Simulation summary

At the r2SCAN level, SiPN3 [P21] (at 600 K) shows a phonon frequency at 50% of cumulative κ_lat (grain size 100 nm) of 182 cm⁻¹ and a phonon frequency at 90% of cumulative κ_lat (grain size 100 nm) of 406 cm⁻¹.
According to r2SCAN+rVV10, Ba3Sb2S7 [C2/c] (at 600 K) has a lattice contribution to the thermal conductivity of 0.64 W/m·K, a κ_lat without phonon-isotope scattering of 0.64 W/m·K, a lattice thermal conductivity of a polycrystal with 100 nm grains of 0.55 W/m·K, a thermal diffusivity due to phonons of 0.45 mm²/s, a volumetric specific heat at constant volume of 1.41 MJ/(m³ K) and a heat-capacity-weighted anharmonic linewidth-to-frequency ratio in percent of 6.4.
At the r2SCAN+SOC level, electrons in the conduction band of GeOF2 [Pnna] shows an absolute Seebeck coefficient S(T = 900 K) at doping level N = 1e+18 cm⁻³ of -577 μV/K, an absolute Seebeck coefficient S(T = 900 K) at doping level N = 1e+19 cm⁻³ of -380 μV/K and an absolute Seebeck coefficient S(T = 900 K) at doping level N = 1e+20 cm⁻³ of -192 μV/K.
According to HSE06+SOC, holes in Ba2Ca(BO3)2 [C2/m] has an absolute Seebeck coefficient S(T = 300 K) at doping level N = 1e+18 cm⁻³ of 690 μV/K, an absolute Seebeck coefficient S(T = 300 K) at doping level N = 1e+19 cm⁻³ of 492 μV/K, an absolute Seebeck coefficient S(T = 300 K) at doping level N = 1e+20 cm⁻³ of 298 μV/K and an absolute Seebeck coefficient S(T = 300 K) at doping level N = 1e+21 cm⁻³ of 132 μV/K.
At the r2SCAN level, Sm3Si6N11 [P4bm] (remark: signs depend on the cell's orientation) shows an electro-optic tensor element r13 of -1.90 pm/V, an electro-optic tensor element r33 of -1.16 pm/V and an electro-optic tensor element r51 of -0.63 pm/V.
At the HSE06+SOC level, Cu2Sr2S3 [C2/m] shows a ni at 900 K of 1.2e+15 cm⁻³.
At the r2SCAN level, rhombohedral barium titanate shows a max. EO coefficient rij of 26.9 pm/V, a largest EO figure of merit n³r of 311 pm/V and a max. EO figure of merit n³r/εr (εr parallel to the field) of 11.3 pm/V.
At the r2SCAN level, InO(OH) (indium oxyhydroxide) [Pmn21] shows an In rms displacement from equilibrium along a, ⟨u_a²⟩^(1/2), at 298 K of 0.062 Å, a √⟨u_b²⟩ of In at 298 K of 0.071 Å, a √⟨u_c²⟩ of In at 298 K of 0.066 Å, an O rms displacement from equilibrium along a, ⟨u_a²⟩^(1/2), at 298 K of 0.078 Å, a √⟨u_b²⟩ of O at 298 K of 0.077 Å and a √⟨u_c²⟩ of O at 298 K of 0.077 Å.
According to r2SCAN, brownmillerite Sr2In2O5 [Ima2] (remark: signs depend on the cell's orientation) has an electro-optic tensor element r33 of -2.91 pm/V, an electro-optic tensor element r13 of 1.46 pm/V, an electro-optic tensor element r51 of 1.36 pm/V, an electro-optic tensor element r23 of 0.59 pm/V and an electro-optic tensor element r42 of 0.54 pm/V.
At the HSE06+SOC level, p-type conduction in KCaBe2B2O6F [P-31c] shows a max. power factor/τ (T = 300 K) of 19 ×10¹⁰ W/(m K² s), a max. power factor/τ (T = 600 K) of 21 ×10¹⁰ W/(m K² s) and a max. power factor/τ (T = 900 K) of 20 ×10¹⁰ W/(m K² s).
According to r2SCAN, BaSi2P2 [P42mc] (at 600 K) has a cubic force at classical thermal amplitudes (% of harmonic) of 25, a four-phonon scattering as a percentage of all scattering of heat-carrying phonons of 13 and a percentage contribution of tunneling to thermal conductivity of 13.
At the r2SCAN level, YScV2O8 [I-4m2] (remark: signs depend on the cell's orientation) shows a piezoelectric tensor component e15 of -0.01 C/m2 and a piezoelectric tensor component e31 of -0.44 C/m2.